Simulation summary

Calculations on HfZrN₂ [P6̄m2] with PET-OMAD-S (machine-learned potential) yield a shear modulus (Hill average) of 148.6 GPa, a Young's modulus (Hill average) of 368.4 GPa, an elastic constant C11 of 443.6 GPa, an elastic constant C12 of 149.2 GPa, an elastic constant C13 of 118.2 GPa and an elastic constant C33 of 459.9 GPa. With GGA-PBEsol, we obtain for a neutral aluminum-site vacancy (V_Al) (site 2 of 3) in Zn₂InAl₃O₈ [Cm] (28-atom cell, chemical potentials of the pure elements) (remark: doubtful: it includes the strain energy of another functional's geometry) a formation energy of 11.19 eV. Calculations on a neutral titanium-site vacancy (V_Ti) (next to 2 C and 4 N) in Hf₃Ti₃C₂N₄ [Cm] (36-atom cell, chemical potentials of the pure elements) with r²SCAN yield a formation energy of 3.99 eV. Calculations on gallium on the cadmium site (Ga_Cd) in ZnCdGeSiO₆ [R3] (1/4 substitution) with r²SCAN+D3(BJ) (remark: doubtful: it includes the strain energy of another functional's geometry) yield a substitution energy of 0.98 eV. With GGA-PBEsol, we obtain for TiZnTe₄ [P2/m] a shortest distance between two atoms of 2.682 Å. With PBE+rVV10L, we obtain for a 2D form of CdI2-type tin diselenide (layer count 1) an electron affinity of 5.23 eV. Experiment gives SnSe2 (P-3m1) an electron affinity of 5.18 eV (n-type). With TPSS, we obtain for La₃Pt₃In₂Ga [Amm2] a density of states within about 0.4 eV of the Fermi level of 0.643 states/eV per atom. With r²SCAN, we obtain for a neutral sodium-site vacancy (V_Na) in sodium perrhenate (NaReO₄) [C2/c] (24-atom supercell) a net spin moment of the cell of 0.999 μB and a largest spin moment on one atom of 0.098 μB. With r²SCAN, we obtain for dhcp cobalt [P6₃/mmc] a net magnetic moment of 1.75 μB per atom. Measurements on Co (phase not stated) find a saturation moment per atom of 1.72 μB (at absolute zero). Calculations on the (112̄0) face of MgHg₂S₃ [P3m1] (slab thickness = 4.1 Å) with r²SCAN yield an electron affinity of 3.97 eV. With HSE, we obtain for the (110) surface of beta-Zn2V2O7 [C2/m] (5.0 Å film) an ionization potential of 8.80 eV. Calculations on the (0 1 0) face of PdNiSi₂ [Pmc2₁] (slab thickness = 11.9 Å) with r²SCAN yield a work function of 4.29 eV.